Simulation summary

Task: estimate the SevenNet-0+D3(BJ) (machine-learned potential) result for ordered K1.5Na0.5O (P-3m1, #164) (remark: doubtful: it relaxed to a cell whose proportions differ from the given one's by over 8%).
Answer: elastic tensor component C44 2.88 GPa, max. Γ phonon freq. (computed cell) 336.3 1/cm, isotropic Poisson ratio (VRH) 0.296, longitudinal wave speed c_L in a polycrystal 3.729 km/s, isotropic aggregate V_S 2.007 km/s and θ_D from elastic constants 220.9 K

Task: estimate the LDA result for the (100) face of Ir-Zn compound Ir3Zn (Imm2, #44) (6.8 Å film).
Answer: vacuum work function 4.75 eV

Q: What does GGA-PBEsol give for the (110) face of Cr-Zn compound CrZn4 (I4/m, #87) (4.2 Å film)?
A: The density of electronic states g(E) within roughly 0.2 eV on either side of the Fermi level is 0.403 states/eV per atom, the spin polarization around the Fermi energy is -8.72 % and the largest on-site spin moment is 2.972 Bohr magnetons.

Q: What does HSE give for ordered PbS0.2Se0.8 (I4/m, #87)?
A: The electron effective mass m* is 0.15 m_0.